Calculated properties

WB (I41/amd), on the lattice of MnB / PET-OMat-S (machine-learned potential) / elastic constant C44: 418.1 GPa / Poisson's ratio (Hill average): 0.299 / longitudinal speed of sound in a polycrystal: 8.337 km/s / transverse speed of sound in a polycrystal: 4.466 km/s / elastic Debye temperature: 733.0 K
InAl2N2As (P3m1, #156) / PET-OMAD-S (machine-learned potential) / elastic constant C44: 44.88 GPa / Poisson's ratio (Hill average): 0.332 / Vickers hardness (empirical estimate): 6.370 GPa / longitudinal speed of sound in a polycrystal: 5.926 km/s / transverse speed of sound in a polycrystal: 2.973 km/s / elastic Debye temperature: 396.0 K
LiHfRhPb (F-43m, #216) / rVV10 / elastic constant C44: 65.97 GPa / Poisson's ratio (Hill average): 0.316 / longitudinal speed of sound in a polycrystal: 3.909 km/s / transverse speed of sound in a polycrystal: 2.028 km/s / elastic Debye temperature: 258.6 K
Li2YbGdF8 (I-4, #82) / SevenNet-0 (machine-learned potential) / elastic constant C44: 25.76 GPa / Poisson's ratio (Hill average): 0.354 / longitudinal speed of sound in a polycrystal: 4.338 km/s / transverse speed of sound in a polycrystal: 2.062 km/s / elastic Debye temperature: 298.1 K
Cs3TeO3F3 (R3) / SevenNet-l3i5 (machine-learned potential) / elastic constant C44: 15.85 GPa / Poisson's ratio (Hill average): 0.343 / longitudinal speed of sound in a polycrystal: 2.969 km/s / transverse speed of sound in a polycrystal: 1.452 km/s / elastic Debye temperature: 172.1 K
LaFeN2 (P3121) / MACE-MPA-0 (machine-learned potential) / elastic constant C44: 63.04 GPa / Poisson's ratio (Hill average): 0.314 / longitudinal speed of sound in a polycrystal: 5.476 km/s / transverse speed of sound in a polycrystal: 2.854 km/s / elastic Debye temperature: 394.2 K
AgInSn (F-43m, #216) / LDA / elastic constant C44: 13.37 GPa / Poisson's ratio (Hill average): 0.415 / longitudinal speed of sound in a polycrystal: 3.359 km/s / transverse speed of sound in a polycrystal: 1.282 km/s / elastic Debye temperature: 151.1 K
VRu2Zn (Fm-3m, #225) / PBEsol / elastic constant C44: 124.5 GPa / Poisson's ratio (Hill average): 0.344 / longitudinal speed of sound in a polycrystal: 6.064 km/s / transverse speed of sound in a polycrystal: 2.960 km/s / elastic Debye temperature: 420.3 K